First-principles data

According to PBEsol, polar orthorhombic HfO2 (space group 29) with cation-site B at 6.25% and compensating O vacancies on 1.56% of the O sublattice (cell relaxed to zero stress, single Hf30B2O63 SQS, lowest-energy polarization inversion path found with no imposed uniformity, 32 f.u.) (remark: not checked against measurements) has a polarization reversal barrier of 63.9 meV per formula unit.